Calculated properties

1. MgSe2 (C2/m), (001) surface, 9.7 Å film: MS0 ionisation energy 5.46 eV
2. (100)-oriented niobium oxide arsenate surface (P4/n, No. 85), 6.6-Å-thick slab: HSE06 hybrid DFT theoretical bandgap 4.50 eV
3. Sc4ZrCu (P4/mmm), neutral N interstitial, 24-atom cell: r2SCAN+rVV10 D(E) averaged from about 0.4 eV below to about 0.4 eV above EF 1.099 states/eV per atom
4. Bi2AsS2 (C2/m, No. 12): HSE06 hybrid DFT V/N 26.3 A^3/atom